DFT results

Calculations on tetragonal Fe4RhCo3 (space group P4/mmm, no. 123) with DFT-PBEsol yield an electronic density of states near the Fermi level (within about 0.4 eV) of 0.813 states/eV per atom, a spin polarization P close to the Fermi level of -54.01 % and a largest local magnetic moment (spin contribution) of 2.819 μB. With PW91, we obtain for Ge substituting for Si in MoSiAs (space group P4/nmm) (1 in 8) an electronic density of states near the Fermi level (within about 0.4 eV) of 0.539 states/eV per atom. With AM05, we obtain for thiospinel CuTi2S4 (remark: doubtful) an electronic density of states near the Fermi level (within about 0.4 eV) of 0.455 states/eV per atom. With DFT-PBEsol, we obtain for a neutral Li interstitial in SnGe3 (space group P-4m2) (32-atom cell) an electronic density of states near the Fermi level (within about 0.4 eV) of 0.119 states/eV per atom. Calculations on RuNi2Si6 (space group Immm) with DFT-PBEsol yield an electronic density of states near the Fermi level (within about 0.4 eV) of 0.246 states/eV per atom. Calculations on rhombohedral ordered Hf0.25Zr0.5Ti0.25N (space group R3m, no. 160) with revPBE yield an electronic density of states near the Fermi level (within about 0.4 eV) of 0.352 states/eV per atom. Calculations on NbSnS4 (space group P-3m1) with LAK yield an electronic density of states near the Fermi level (within about 0.4 eV) of 0.302 states/eV per atom. With DFT-PBE, we obtain for a sheet of Ti2Sn2Te3SSe4 (remark: doubtful: the cells may differ in a second way, such as a distortion that only some of them made, so their differences needn't come from the stated change) an electronic density of states near the Fermi level (within about 0.4 eV) of 0.284 states/eV per atom. With DFT-PBE, we obtain for tetragonal Hf2Si (space group I4/mcm, no. 140) an electronic density of states near the Fermi level (within about 0.4 eV) of 0.435 states/eV per atom. Calculations on trigonal Hf6NiSb2 (space group P31m, no. 157) with DFT-PBEsol yield an electronic density of states near the Fermi level (within about 0.4 eV) of 0.645 states/eV per atom. With r2SCAN+D3(BJ)-ATM, we obtain for a neutral nitrogen monovacancy (VN) (site 1 of 3) in hexagonal ordered Ta0.4Nb0.6N (space group P-6m2, no. 187) (40-atom host supercell) an electronic density of states near the Fermi level (within about 0.4 eV) of 0.161 states/eV per atom. With DFT (LDA), we obtain for silver-site zinc (ZnAg) (site 3 of 4) in monoclinic AgAl (space group Pm, no. 6) (25% Zn doping, +1.5% biaxial strain in the (001) plane) (remark: doubtful: the k-mesh, or the interpolation on it, may be too coarse) an electronic density of states near the Fermi level (within about 0.4 eV) of 0.347 states/eV per atom. Calculations on Au substituting for Pt (next to 3 Ge, 4 Pd and 3 Si) in Pt2Pd2GeSi3 (space group Pm) (12.5% Au) with DFT-PBEsol yield an electronic density of states near the Fermi level (within about 0.4 eV) of 0.278 states/eV per atom. Calculations on a neutral phosphorus monovacancy (VP) (site 2 of 2) in hexagonal Ti2P (space group P-62m, no. 189) (27-atom host supercell) with DFT-PBEsol (remark: doubtful) yield an electronic density of states near the Fermi level (within about 0.4 eV) of 0.720 states/eV per atom. Calculations on tetragonal PtNi3Al4 (space group P4/mmm, no. 123) with DFT (LDA) yield an electronic density of states near the Fermi level (within about 0.4 eV) of 0.411 states/eV per atom. Calculations on monoclinic IrRuSe4 (space group P2_1/c, no. 14) with DFT (LDA) (remark: doubtful) yield an electronic density of states near the Fermi level (within about 0.4 eV) of 0.475 states/eV per atom.